Computed values

- B3 In1 N4 (Imm2): PET-OMat-S+D3(BJ) (machine-learned potential) volume 11.6 Å³/atom
- Ga1 La2 O6 Sc1 (P4/mmm), 10 GPa: DFT-LDA volume 11.5 Å³/atom
- CdZnTe2 (R3m): PET-OMat-S (machine-learned potential) volume 32.9 Å³/atom
- Co1 Pd5 Sn2 (Pmm2), 2.5 GPa: PET-OMat-S (machine-learned potential) volume 15.7 Å³/atom
- Au1 Pt1 (Pm3̄m): rSCAN volume 16.6 Å³/atom
- S2 Se6 Sn3 Ti1 (P3m1): PBE+D3(BJ) volume 23.8 Å³/atom
- Ag1 Br1 Cl1 Na1 (R3m), +1.5% isotropic strain within the (0001) plane: RPBE volume 26.9 Å³/atom
- Ge7 Ta6 W1 (C2/m): r²SCAN volume 17.6 Å³/atom